Calculated properties

| compound | space group | functional | heat of formation [eV per atom] |
|---|---|---|---|
| Co4LaCaAs4 | P4/mmm | vdW-DF-cx | -0.65 |